DFT results

| compound | symmetry | system | method | result | observed |
|---|---|---|---|---|---|
| molybdenite (MoS2) | P63/mmc | 300 K | r2SCAN+rVV10 | lattice component of thermal conductivity (κ_l) 68 W m⁻¹ K⁻¹; isotope-pure lattice thermal conductivity (LTC) 82 W m⁻¹ K⁻¹; polycrystalline lattice thermal conductivity (100 nm grain size) 27 W m⁻¹ K⁻¹; lattice thermal diffusivity 36 mm²/s; heat capacity at constant volume (C_v) 1.92 MJ/(m³ K); anharmonic phonon line width in % of frequency (heat-capacity-weighted average) 0.19 | thermal conductivity = 52 W/(m K) (298 K, few-layer) |
| kyawthuite (BiSbO4) | C2/c | - | DFT-r2SCAN | α_V/3 at 300 K 8.5 10⁻⁶/K; average linear CTE (300–1000 K) 9.9 10⁻⁶/K; mean linear CTE at 300 K (full QHA) 8.9 10⁻⁶/K; average Gruneisen parameter at 300 K 0.85; (∂P/∂T)_V at 300 K 2.1 MPa/K; zero-point volume expansion 0.73 % of volume | - |
| MgZnSe2 | P-4m2 | n-type conduction | r2SCAN with spin–orbit coupling | Seebeck coefficient at 600 K and a carrier concentration of 1e+18 cm⁻³ -362 μV/K; Seebeck coefficient at 600 K and a carrier concentration of 1e+19 cm⁻³ -176 μV/K; Seebeck coefficient at 600 K and a carrier concentration of 1e+20 cm⁻³ -55 μV/K | - |
| KHC3O2 | P21/c | at 300 K | DFT-r2SCAN | median mean free path (MFP) of heat-conducting phonons 7.1 nm; median group velocity of heat-carrying phonons 2.0 km s⁻¹; median heat-carrier lifetime 3.1 ps | - |
| ScAlCO | P63mc | - | DFT-r2SCAN | slope of the CB edge energy vs. temperature at T = 300 K in a fixed cell -0.08 meV/K; fixed-lattice zero-point renormalisation of the conduction band edge -100 meV; electron–phonon renormalisation of the conduction band minimum at 300 K with fixed lattice parameters -109 meV | - |
| Ti3Se | Cmcm | - | DFT-r2SCAN | pressure shift rate of the highest-frequency vibrational mode 3.8 cm-1/GPa; mode Grüneisen parameter of the highest-frequency phonon 1.73; minimum mode Grüneisen parameter γ_min (ω ≥ 50 cm-1) 0.6; modulus of volume elasticity 135 GPa | - |
| tetragonal InTe | - | - | HSE06 with spin–orbit coupling | intrinsic Seebeck coefficient at 300 K -87 μV/K; intrinsic Seebeck coefficient at 600 K -65 μV/K; intrinsic Seebeck coefficient at 900 K -67 μV/K | - |
| Sr3Rh8B6 | Fmmm | - | DFT-r2SCAN | electrical resistivity at 300 K 23.0 μΩ·cm | - |
| Gd3CdAlS7 | P63 | at 300 K | DFT-r2SCAN | phonon thermal conductivity along the a axis 1.2 W m⁻¹ K⁻¹; κ_ph ∥ b 1.2 W m⁻¹ K⁻¹; lattice thermal conductivity along the c axis 1.8 W m⁻¹ K⁻¹ | - |
| Mn2SnO4 | Imma | at 300 K | r2SCAN+U | phonon thermal conductivity along the a axis 13 W m⁻¹ K⁻¹; κ_ph ∥ b 16 W m⁻¹ K⁻¹; lattice thermal conductivity along the c axis 12 W m⁻¹ K⁻¹ | - |
| Cs2MoCl6 | Fm-3m | - | r2SCAN+U+rVV10 | vibrational free energy at 50 K 25 meV atom⁻¹; vibrational free energy at 100 K 19 meV atom⁻¹; vibrational free energy at 200 K -7 meV atom⁻¹; vibrational free energy at 298 K -43 meV atom⁻¹; vibrational free energy at 600 K -199 meV atom⁻¹; vibrational free energy at 1000 K -464 meV atom⁻¹ | - |
| BaPb2(CO3)2F2 | R-3m | - | r2SCAN+rVV10 | root-mean-square displacement of Ba along one axis at 298 K 0.123 Å; root-mean-square displacement of Pb along one axis at 298 K 0.097 Å; root-mean-square displacement of C along one axis at 298 K 0.094 Å; root-mean-square displacement of O along one axis at 298 K 0.113 Å; root-mean-square displacement of F along one axis at 298 K 0.150 Å | - |
| CoMnCrO4 | P4122 | at 300 K | r2SCAN+U | lattice component of thermal conductivity (κ_l) 16 W m⁻¹ K⁻¹; isotope-pure lattice thermal conductivity (LTC) 16 W m⁻¹ K⁻¹; polycrystalline lattice thermal conductivity (100 nm grain size) 8.2 W m⁻¹ K⁻¹; lattice thermal diffusivity 5.6 mm²/s; heat capacity at constant volume (C_v) 2.95 MJ/(m³ K); anharmonic phonon line width in % of frequency (heat-capacity-weighted average) 1.4 | - |
| FeIn2S4 | I-42m | - | r2SCAN+rVV10 | vibrational free energy at 50 K 37 meV atom⁻¹; vibrational free energy at 100 K 33 meV atom⁻¹; vibrational free energy at 200 K 14 meV atom⁻¹; vibrational free energy at 298 K -14 meV atom⁻¹; vibrational free energy at 600 K -142 meV atom⁻¹; vibrational free energy at 1000 K -371 meV atom⁻¹ | - |
| ZnNiScO4 | C2/c | 300 K | r2SCAN+U | force from third-order IFCs as % of that from second-order IFCs at classical thermal displacements 17; percent of heat-carrying phonon scattering due to four-phonon processes 4; tunnelling contribution as a percentage of thermal conductivity 3 | - |
| ε-Cu3Sn | Pmmn | - | DFT-r2SCAN | average linear coefficient of thermal expansion (CTE) at 100 K 14.9 10⁻⁶/K; average linear coefficient of thermal expansion (CTE) at 200 K 18.4 10⁻⁶/K; average linear coefficient of thermal expansion (CTE) at 300 K 19.2 10⁻⁶/K; average linear coefficient of thermal expansion (CTE) at 400 K 19.5 10⁻⁶/K; average linear coefficient of thermal expansion (CTE) at 500 K 19.7 10⁻⁶/K; average linear coefficient of thermal expansion (CTE) at 700 K 19.8 10⁻⁶/K | linear thermal expansion coefficient = 19 10⁻⁶/K (orthorhombic Cu3Ti type) |